Calculated properties

alpha-osmium tetraphosphide [P21/c, No. 14], start: r²SCAN / GW (G₀W₀@r²SCAN) / theoretical VBM–CBM gap: 1.1 eV [measured: band gap 0.4 eV (r, CdP4 type, powder, 300 to 500 K, thermal gap, twice the resistivity activation energy, resistivity vs temperature)]
AgB2CuS4 [I-4, No. 82] / GGA-PBE / theoretical min. direct gap: 2.03 eV